{"compound": "CH3 adsorbed on Mo(110) precovered with 2.7 CH2CHCH2 per nm²", "system": "1.12 nm² cell", "method": "optB88-vdW//rev-vdW-DF2", "remark": "the same calculation in rev-vdW-DF2 missed its lab check on clean surfaces", "adsorbate binding energy (negative = attractive) [eV]": -2.37, "change in adsorption energy relative to the clean surface (positive = weaker binding) [eV]": 0.20}
{"compound": "Al/Rh-terminated RhAl(110) with adsorbed Al(CH2CHCH2)(C2H5)2", "method": "r2SCAN+rVV10//rev-vdW-DF2", "remark": "the same calculation in rev-vdW-DF2 missed its lab check", "adsorbate binding energy (negative = attractive) [eV]": -2.68, "formation energy w.r.t. Al(s) + CH4(g) + H2(g) [eV]": 4.11}
{"compound": "PH2(tBu) adsorbed on α-cristobalite SiO2(101) with 4.9 single silanols per nm²", "system": "coverage 0.61 × 10¹⁴ cm⁻², molecular state", "method": "HSE06-D3//r2SCAN+rVV10", "remark": "the same calculation in r2SCAN+rVV10 missed its lab check", "electronic adsorption energy ΔE_ads, exothermic negative [eV]": -0.67}
{"compound": "Zn(C2H5)(acac) adsorbed on Ir(111)", "system": "acac: acetylacetonate", "method": "RPBE//rev-vdW-DF2", "remark": "the same calculation in rev-vdW-DF2 missed its lab check", "adsorbate binding energy (negative = attractive) [eV]": -0.04, "formation energy (reference phases: Zn(s), CH4(g), H2O(g), H2(g)) [eV]": 7.75}
{"compound": "AlMe2Cl adsorbed on bare monoclinic HfO2(001)", "system": "coverage 0.95 × 10¹⁴ cm⁻², molecular state", "method": "RPA+rSE@PBEsol//r2SCAN+rVV10", "remark": "not checked against measurements; counts from the monomer, though the vapour can be largely dimers; the surface is metastable, as it has a lower form; a bond of the surface opens", "electronic adsorption energy ΔE_ads, exothermic negative [eV]": -3.22}
{"compound": "EtOH adsorbed on bare Si0.5Ge0.5(100), with buckled dimers (p(2×2))", "system": "coverage 0.82 × 10¹⁴ cm⁻², molecular state", "method": "HSE06-D3//r2SCAN+rVV10", "remark": "the same calculation in r2SCAN+rVV10 missed its lab check; one random arrangement of the alloy", "electronic adsorption energy ΔE_ads, exothermic negative [eV]": -1.24}
{"compound": "SF6 on Si(100)-(2×1) with each dimer atom capped by a single Cl", "system": "coverage 0.85 × 10¹⁴ cm⁻², molecular state", "method": "ωB97M-V//r2SCAN+rVV10", "remark": "not checked against measurements", "electronic adsorption energy ΔE_ads, exothermic negative [eV]": -0.19}
{"compound": "HCl adsorbed on the hydroxylated α-Al2O3 (0001) surface (15.3 bridging OH nm⁻²)", "system": "coverage 0.73 × 10¹⁴ cm⁻², molecular state", "method": "RPBE-D3//r2SCAN+rVV10", "remark": "not checked against measurements; at best metastable, as a reacted form is lower in r2SCAN+rVV10", "electronic adsorption energy ΔE_ads, exothermic negative [eV]": -0.46}
{"compound": "CH3CH(CH3)CH2CH(CH3)CH3 on Ru(10-15)", "method": "rev-vdW-DF2", "remark": "this method missed its lab check", "adsorbate binding energy (negative = attractive) [eV]": -1.08, "ΔE_form (ref. CH4(g) and H2(g)) [eV]": 2.66}
{"compound": "cyclo[C(CH2CH3)CH2CH2CH2CH] adsorbed on the mixed Ru/Si-terminated (110) surface of CsCl-type RuSi", "method": "RPBE//rev-vdW-DF2", "remark": "the same calculation in rev-vdW-DF2 missed its lab check", "adsorbate binding energy (negative = attractive) [eV]": 0.56, "ΔE_form (ref. CH4(g) and H2(g)) [eV]": 7.36}
{"compound": "Ru(EtCp)2 adsorbed on bare anatase TiO2(101)", "system": "coverage 0.52 × 10¹⁴ cm⁻², molecular state", "method": "r2SCAN+rVV10", "remark": "not checked against measurements", "electronic adsorption energy ΔE_ads, exothermic negative [eV]": -0.94}
{"compound": "HCl adsorbed on bare GaP(110)", "system": "coverage 0.80 per nm², intact", "method": "RPBE-D3//r2SCAN+rVV10", "remark": "the same calculation in r2SCAN+rVV10 missed its lab check; at best metastable, as a reacted form is lower in r2SCAN+rVV10", "electronic adsorption energy ΔE_ads, exothermic negative [eV]": -0.24}
{"compound": "thiophene adsorbed on amorphous Si3N4 with 4.3 NH2 and 4.3 NH per nm²", "system": "coverage 0.86 × 10¹⁴ cm⁻², molecular state", "method": "HSE06-D3//r2SCAN+rVV10", "remark": "not checked against measurements; one small patch, and a learned potential made the glass; the surface is metastable, as it has a lower form", "electronic adsorption energy ΔE_ads, exothermic negative [eV]": -0.67}
{"compound": "SiO adsorbed on W(110)", "method": "optB88-vdW//rev-vdW-DF2", "remark": "the same calculation in rev-vdW-DF2 missed its lab check", "adsorbate binding energy (negative = attractive) [eV]": -3.30, "formation energy E_f with respect to gaseous H2O, SiH4 and H2 [eV]": -2.07}
{"compound": "SiF4 on unpassivated InP(110)", "system": "coverage 0.68 × 10¹⁴ cm⁻², molecular state", "method": "RPBE-D3//r2SCAN+rVV10", "remark": "the same calculation in r2SCAN+rVV10 missed its lab check", "electronic adsorption energy ΔE_ads, exothermic negative [eV]": -0.28}
{"compound": "O2 adsorbed on Ge(100)-(2×1), with one OH and one H on each dimer, and every OH on the same side of the row", "system": "coverage 0.78 per nm², intact", "method": "rev-vdW-DF2//r2SCAN+rVV10", "remark": "not checked against measurements; at best metastable, as a reacted form is lower in r2SCAN+rVV10; a bond of the surface opens", "electronic adsorption energy ΔE_ads, exothermic negative [eV]": -0.97}
{"compound": "CH3CH(CH3)NH2 on Rh(111)", "method": "optB88-vdW//rev-vdW-DF2", "remark": "the same calculation in rev-vdW-DF2 missed its lab check", "adsorbate binding energy (negative = attractive) [eV]": -1.49, "formation energy E_f with respect to gaseous CH4, NH3 and H2 [eV]": 0.59}
{"compound": "tBuOH adsorbed on bare CoSi2(111), ending in a Si-Co-Si trilayer", "system": "coverage 0.91 × 10¹⁴ cm⁻², molecular state", "method": "rev-vdW-DF2", "remark": "not checked against measurements", "electronic adsorption energy ΔE_ads, exothermic negative [eV]": -0.77}
{"compound": "ZnEt2 adsorbed on hydroxylated wurtzite ZnO(0001), with 5.6 bridging OH per nm²", "system": "coverage 0.92 per nm², intact", "method": "HSE06-D3//r2SCAN+rVV10", "remark": "not checked against measurements; the slab has an unscreened polarization field; at best metastable, as a reacted form is lower in r2SCAN+rVV10; a bond of the surface opens", "electronic adsorption energy ΔE_ads, exothermic negative [eV]": -1.61}